First-principles data

With r2SCAN on r2SCAN+rVV10 geometries, we obtain for a C atom (in C12H29N3Ta; bonded to 2 H, N and C; 2.4 Å above the adsorbate-free surface's top heavy atom; one of 3 alike) of the adsorbed product of the step O-H* + Ta(NtBu)(NEt2)3 → O-Ta(NtBu)(NEt2)2* + HNEt2 on hydroxyl-covered hexagonal La$_2$O$_3$(0001) bearing 10.0 OH groups per square nanometer (coverage 0.83 per nm²) (remark: one of several forms of this termination; the surface is metastable, as it has a lower form; the product may have lower forms) a Bader charge of C (ground state) of 0.40 e and a range of the initial-state C 1s shifts over the like atoms (highest less lowest) of 0.09 eV.

Calculations on the band of the antisymmetric Si-H stretch of SiH3 bonded to Si (2 modes per cell) at the reacting site after the step SiH3CH3(g) → SiH3* + CH3* (at the two atoms of one dimer (bare Si and bare Si)) on otherwise H-covered Si(001)-2×1 (2.4 nm² cell) with rev-vdW-DF2 (remark: the product may have lower forms) yield a harmonic wavenumber (intensity-weighted mean) of 2138 cm-1.

Calculations on F-substituted α-Al$_2$O$_3$(1$\bar{1}$02) (initially bare, 8.2 O replaced per nm², 2 F per replaced O) (1.22 nm² cell) with rev-vdW-DF2//r2SCAN+rVV10 (remark: a rebuilt layer, which a real surface needn't reach) yield a shift of the vacuum level from the unmodified surface (against the potential deep in the slab) of 2.06 eV.

With r2SCAN, we obtain for an O atom (bonded to 1 Ga and 3 Zn; 3.92 Å from the defect) at interstitial H (charge +1; as a hydroxyl; nearest metals Zn at 2.5 Å, Ga at 2.5 Å, Zn at 2.5 Å, Zn at 2.6 Å and Ga at 2.8 Å) in amorphous gallium zinc oxide with an atomic Ga:Zn ratio of 1:1 (remark: such values missed their lab check; a learned potential made the glass; includes a lasting rearrangement of the glass) a quadrupole coupling C_Q of ¹⁷O of 4.18 MHz and a field-gradient asymmetry η of 0.53.

With transition-state theory with Eckart tunneling on r2SCAN-D4//ωB97X-D3(BJ), we obtain for the vapor-phase abstraction reaction of IrH(CO)$_4$ with chlorine atoms producing Ir(CO)$_4$ and HCl (remark: not checked against measurements; in ωB97M-V at 300 °C it's limited by collisions, so only an upper bound; overstated, as the saddle lies below the reactants; strong spin-orbit coupling is left out) a log10 of the rate constant in cm³ molecule⁻¹ s⁻¹ (100 °C, high-pressure limit) of -9.4, a log10 of the rate constant in cm³ molecule⁻¹ s⁻¹ (200 °C, high-pressure limit) of -9.4, a log10 of the rate constant in cm³ molecule⁻¹ s⁻¹ (300 °C, high-pressure limit) of -9.3 and a log10 of the rate constant in cm³ molecule⁻¹ s⁻¹ (400 °C, high-pressure limit) of -9.3.

Calculations on the reaction Hf(HCl)(NH2)CpCl* → Hf(NH2)CpCl* + HCl* on Hf/N-terminated HfN(100) with RPBE//rev-vdW-DF2 (remark: a reactant or product has no intact minimum; the top lies below the separated reactants or products) yield an activation barrier from the adsorbed reactant of -0.04 eV.

Calculations on a pair made of hydrogen in an interstitial position and titanium substituting for aluminum (H$_{\mathrm{i}}$–Ti$_{\mathrm{Al}}$) in AlN (aluminum nitride) (charge -1, Cs symmetry, local vibrational mode: the 2nd highest of 3) with r2SCAN yield a share of the mode's kinetic energy (on the defect's H) of 0.97 and an angle of the motion from the c axis (for the defect's H) of 90 degrees.

With r2SCAN+rVV10, we obtain for the reaction N-H* + Al(OMe)3 → N-Al(OMe)2* + MeOH (first ligand exchange) on (0001) surface of β-Si$_3$N$_4$ covered with NH$_2$ (6.0 nm⁻²) and NH (6.0 nm⁻²) (1.50 nm² cell) a change in the cell's outward dipole (after the step, with any gaseous product gone, from the surface before the step) of -0.21 e Å.

Calculations on an additional silver atom in the amorphous LaAlO$_3$ matrix (mean over cells' lowest sites) with DD-PBE0 on r2SCAN geometries (remark: not checked against measurements; a learned potential made the glass) yield a transition level above valence band (+1/-1) of 4.46 eV.

With r2SCAN, we obtain for a Si dangling bond (backed by two C and one O) with added H near the interface of SiO2 on 3C-SiC(001) (0.7 Å into the 3C-SiC from interface 1) (remark: one site in one model; shallow levels aren't counted; a lower structure may be missing) a stable charge across the gap of 3C-SiC of 0.00 e.

Calculations on a pair made of oxygen substituting for carbon and aluminum substituting for silicon (OC–AlSi) in 3C-silicon carbide (F$\bar{4}$3m) (in its lowest form at each charge) with HSE06 (remark: not checked against measurements) yield a lowest principal value of the elastic dipole (positive if it expands the crystal) (charge +1, Fermi level at the valence band top) of 1.1 eV, a middle principal value of the elastic dipole (positive if it expands the crystal) (charge +1, Fermi level at the valence band top) of 1.7 eV and a highest principal value of the elastic dipole (positive if it expands the crystal) (charge +1, Fermi level at the valence band top) of 1.7 eV.

With HISS, we obtain for an O vacancy with added H near the interface of amorphous Al2O3 on bixbyite In2O3(001) (5.2 Å into the amorphous Al2O3 from interface 1) (remark: one site in one model; the defect moves or rebonds away from this site; a lower structure may be missing; the passivant doesn't stay bonded at the defect; includes a wider rearrangement of the stack; its depth differs with its charge; not checked against measurements) a binding energy (positive if bound) relative to a free H atom (charge +2 before and after) of -0.40 eV.

With HSE06, we obtain for tantalum substituting for aluminum (TaAl) in ordered Ga$_{0.875}$Al$_{0.125}$As (F$\bar{4}$3m) (an ordered alloy) a lowest stable charge of 0.00 e.

Calculations on a pair made of hydrogen in an interstitial position and a nitrogen-on-oxygen antisite defect (H$_{\mathrm{i}}$–N$_{\mathrm{O}}$) in sinoite (disilicon dinitride oxide) (in its lowest form at each charge) with r2SCAN (remark: not checked against measurements) yield a relaxation volume (charge 0) of 0.8 Å³, a slope of the formation energy with tensile biaxial strain in the (001) plane (charge 0) of -34 meV/% and a slope of the formation energy with tensile strain under uniaxial stress along [100] (charge 0) of -38 meV/%.

With optB88-vdW//rev-vdW-DF2, we obtain for dissociation of adsorbed AlH$_2$I into AlH$_2$* and I* on Al-terminated Ni$_2$Al$_3$(10$\bar{1}$1) (remark: this method puts whole depositions too far uphill) a reaction energy (each species adsorbed separately) of -0.14 eV.

With HSE06, we obtain for rhodium substituting for titanium (RhTi) in ordered PbZr$_{0.5}$Ti$_{0.5}$O$_3$ (R3m) (with the pure elements as reservoirs) (remark: a hybrid suits this metal reservoir poorly; not checked against measurements) a formation energy with Fermi level at valence band top (charge -3) of 15.67 eV.